Simulation summary

ordered Hf0.125Ti0.875N [C2/m], Zr substitutional on Ti (site 4 of 4), 1 out of 21 / r2SCAN meta-GGA / substitution energy E_sub: 0.4 eV
chalcopyrite CdSnAs2 [I-42d], Mo substituting for Cd, 1 in 8 / r2SCAN meta-GGA / substitution energy E_sub: 2.2 eV
TaMo3Se7Te [P1], P substituting for Se (site 1 of 7), 1 in 14 / r2SCAN+D3(BJ)-ATM+SOC (remark: doubtful: it includes the strain energy of another functional's geometry) / substitution energy E_sub: 1.3 eV
GdNiZn [P31m], Al substitutional on Ni (9-fold site), 1 out of 9 / r2SCAN meta-GGA (remark: doubtful: it includes the strain energy of another functional's geometry) / substitution energy E_sub: 0.4 eV